{"formula": "4H-carborundum", "sg": "P63mc", "case": "tungsten at an interstitial site, 4H phase, neutral defect, orientational average", "xc": "HSE06 (partly with r2SCAN force constants) + T-matrix and Boltzmann transport", "remark": "the same calculation in r2SCAN missed its lab check; from a small supercell, whose images affect the defect strongly", "lattice thermal conductivity κL (300 K, 1e17 defects/cm³) [W/m-K]": 463, "lattice thermal conductivity at 300 K for a defect concentration of 1 × 10¹⁸ cm⁻³ [W/m-K]": 411, "κL at 300 K with 1 × 10¹⁹ defects/cm³ [W/m-K]": 268, "lattice thermal conductivity at 300 K for a defect concentration of 1 × 10²⁰ cm⁻³ [W/m-K]": 105}